Calculated properties

When O₆Pd₂Te (space group #136) is calculated with DFT (r2SCAN), the L* (CIELAB colour) is 58, the CIE a* is 11, the CIELAB b* is -2 and the CIELAB chroma C* is 11.

We ran DFT (r2SCAN) on F₆LiScSr (space group #163) and found that its effective mass of holes in the a–b plane is 23 mₑ and its mh* along c is 16 mₑ.